bare NiAl(110), surface Ni atom (bonded to 6 Al and 3 Ni, and to C of the adsorbate; level with the adsorbate-free surface's top heavy atom; one of 2 alike) beside intact adsorbed CF, coverage 1.08 per nm²
functional: r²SCAN ΔSCF on r²SCAN+rVV10 geometries
remark: its lab check passed, but had no case like this; at best metastable, as a reacted form is lower
EB(Ni 2p3/2) (EF = 0, calibrated to one experimental line): 852.86 eV
Ni 2p3/2 BE shift from the substrate signal: -0.02 eV
Ni 2p3/2 CLS in the initial-state approximation, relative to the substrate peak: 0.07 eV
final-state term of ΔEB(Ni 2p3/2) relative to the substrate peak: -0.09 eV

clean NiSi(010) surface (indexed in Pnma with b as the shortest axis), surface Ni atom (bonded to 5 Si, and to Al of the adsorbate; 0.1 Å below the adsorbate-free surface's top heavy atom) beside reacted AlEt3 (split into C4H10Al (on Ni) and C2H5 (on Si)), coverage 0.89 per nm²
functional: PBEsol ΔSCF on r²SCAN+rVV10 geometries
remark: its lab check passed, but had no case like this; the thin slab distorts; the surface is metastable, as it has a lower form; its calibration, in a metal, may not carry over; other products may be lower
EB(Ni 2p3/2) (EF = 0, calibrated to one experimental line): 853.14 eV